{"formula": "Ta4AlC3(0001) (P63/mmc) deposited on CaGeN2(101) (I-42d)", "xc": "r2SCAN+rVV10", "remark": "this method failed a lab check: work of separation", "interfacial work of separation [J/m^2]": 2.50}
{"formula": "CdSe(110) (F-43m)/Sr3BiN(110) (Pm-3m)", "xc": "r2SCAN+rVV10 with HSE06 band edges", "valence-band edge of CdSe above that of Sr3BiN [eV]": -1.20, "conduction-band edge of CdSe above that of Sr3BiN [eV]": -0.538}
{"formula": "2D heterostructure PtTeSe/MoSe2", "xc": "r2SCAN+rVV10 with HSE06 band edges", "remark": "this method failed a lab check: barrier for holes", "valence-band edge of MoSe2 above that of PtTeSe [eV]": -0.0405}
{"formula": "BaSnF6(01-12) (R-3) deposited on SiO2(100) (I-42d)", "xc": "r2SCAN+rVV10", "smallest cross-interface atomic separation [angstrom]": 1.60}
{"formula": "Y3TaN4", "sg": "No. 65", "xc": "r2SCAN meta-GGA", "G [GPa]": 151, "Young's modulus E [GPa]": 366}
{"formula": "Im-3m Nb(110) on F-43m GaAs(110)", "xc": "r2SCAN+rVV10", "remark": "this method failed a lab check: work of separation", "interfacial work of separation [J/m^2]": 2.59}
{"formula": "Ti2O3(11-20) (R-3c) deposited on Cu(111) (Fm-3m), lattice match 3", "xc": "r2SCAN+rVV10", "interfacial work of separation [J/m^2]": 1.49, "smallest cross-interface atomic separation [angstrom]": 2.05, "work function of Ti2O3 minus that of Cu [eV]": -1.18}
{"formula": "Ag(110) (Fm-3m) deposited on AlInAs2(100) (P-4m2) [zincblende (110)]", "xc": "r2SCAN+rVV10", "smallest cross-interface atomic separation [angstrom]": 2.58, "dipole-induced potential shift at the interface [eV]": -0.587}
{"formula": "SnO(001) (P4/nmm) deposited on BaHfN2(001) (P4/nmm)", "xc": "r2SCAN+rVV10", "interfacial work of separation [J/m^2]": 0.374, "smallest cross-interface atomic separation [angstrom]": 3.76, "dipole-induced potential shift at the interface [eV]": 1.91}
{"formula": "P(010) (Cmce)/SrCl2(111) (Fm-3m)", "xc": "r2SCAN+rVV10 with HSE06 band edges", "valence-band edge of P above that of SrCl2 [eV]": 3.48, "conduction-band edge of P above that of SrCl2 [eV]": -2.78}
{"formula": "Co(0001) (P63/mmc) deposited on CuCrO2(1-102) (R-3m)", "xc": "r2SCAN+rVV10 with HSE06 band edges", "remark": "this method failed a lab check: a barrier's change between two metals on one substrate", "n-type barrier height [eV]": 1.77, "p-type barrier height [eV]": 1.49}
{"formula": "WSi2(001) (I4/mmm) deposited on Ti3Ge(100) (I-4)", "xc": "r2SCAN+rVV10", "interfacial work of separation [J/m^2]": 3.92, "smallest cross-interface atomic separation [angstrom]": 2.37, "work function of WSi2 minus that of Ti3Ge [eV]": 0.683}
{"formula": "interface of AlGaAs (Al fraction 0.625) with In0.3125Al0.5Ga0.1875P grown on GaAs(001)", "xc": "HSE06+SOC", "conduction-band edge of In0.3125Al0.5Ga0.1875P above that of Al0.625Ga0.375As [eV]": -0.258, "valence-band edge of Al0.625Ga0.375As above that of In0.3125Al0.5Ga0.1875P [eV]": 0.372, "calculated Eg(Al0.625Ga0.375As) [eV]": 1.95, "calculated Eg(In0.3125Al0.5Ga0.1875P) [eV]": 2.07}
{"formula": "Mg(OH)2 on MoSSe", "xc": "r2SCAN+rVV10 with HSE06 band edges", "conduction-band edge of Mg(OH)2 above that of MoSSe [eV]": 2.63}
{"formula": "Pnma PdGe(011) on C2/m As2Te3(001)", "xc": "r2SCAN+rVV10", "remark": "this method failed a lab check: work of separation", "interfacial work of separation [J/m^2]": 0.843}
{"formula": "NiSi2(110) (Fm-3m) deposited on RbI(110) (Fm-3m), lattice match 3", "xc": "r2SCAN+rVV10", "smallest cross-interface atomic separation [angstrom]": 2.89, "dipole-induced potential shift at the interface [eV]": 1.43}